Computed values

- MnPtTe2 in Imm2, +2.4% biaxial strain in the (001) plane: DFT-PBEsol net magnetic moment 0.90 μB per atom
- WVS3Se in P3m1: rVV10 net magnetic moment 0.14 μB per atom
- Fe1 O6 Sb1 Sr3 in R-3c, No. 167: DFT-r2SCAN net magnetic moment 0.42 μB per atom
- As1 Cr2 P1 in P-6m2, No. 187, under 6 GPa: optB88-vdW net magnetic moment 1.02 μB per atom
- As1 Mn2 P1 in Pmc21, No. 26, under biaxial strain of -0.75% in the (001) plane: DFT-PBE net magnetic moment 0.77 μB per atom
- NiCrO4 (nickel chromate) in Cmcm, No. 63, ε_biax = +1.6% in the (001) plane, all other strains zero: DFT (LDA) net magnetic moment 0.26 μB per atom
- Ba1 O4 Rh1 Sr1 in I4mm, No. 107, under biaxial strain of +2.4% in the (001) plane: DFT-PBEsol (remark: doubtful) net magnetic moment 0.10 μB per atom
- Ni2TiO4 (nickel orthotitanate) in Fd-3m, No. 227: WC net magnetic moment 0.57 μB per atom
- Cd3MnTe4 in Pmm2, +4.5% biaxial strain in the (001) plane, other dimensions held: r2SCAN+rVV10 net magnetic moment 0.00 μB per atom
- As2 Ca1 Co1 Ni1 in I-4m2, No. 119: AM05 net magnetic moment 0.17 μB per atom
- Ba2HfRuO6 in P4/mmm, +0.8% biaxial strain in the (001) plane: DFT-PBEsol (remark: not the ground state) net magnetic moment 0.14 μB per atom
- Fe1 Ru1 V2 in P4/mmm, No. 123, under biaxial strain of -1.6% in the (100) plane: DFT-PBE net magnetic moment 0.31 μB per atom
- Ag3 Fe2 Mn1 O6 in P-3m1, No. 164: DFT-r2SCAN net magnetic moment 0.00 μB per atom
- Ca2 Cu1 Ni2 O5 in Cmmm, No. 65: DFT-r2SCAN net magnetic moment 0.00 μB per atom
- Hf1 Nb2 O8 Ti1 in Cmm2, No. 35: DFT-PBEsol net magnetic moment 0.13 μB per atom
- Sr2CoTeO6 in I4/m: DFT-r2SCAN net magnetic moment 0.30 μB per atom
- Mo1 O8 V3 in C2/m, No. 12: DFT-PBEsol net magnetic moment 0.33 μB per atom
- NbCr2ZrP4 in Pm, at 6 GPa: DFT-PBE net magnetic moment 0.56 μB per atom
- Na4FeO3 in Cc: DFT-HSE06 net magnetic moment 0.50 μB per atom
- F1 Fe2 N1 in P-4m2, No. 115, under 5 GPa: SCAN net magnetic moment 0.99 μB per atom
- La8Fe4O17 in C2: PBE+U net magnetic moment 0.07 μB per atom
- Gd1 Os3 Pb2 in P6/mmm, No. 191, under 3 GPa: DFT-r2SCAN net magnetic moment 1.52 μB per atom
- Ba6VMn3O14 in Amm2: DFT-r2SCAN net magnetic moment 0.42 μB per atom
- Fe1 Mn2 Pd3 in Pmmm, No. 47: DFT-PBE (remark: not the ground state) net magnetic moment 1.95 μB per atom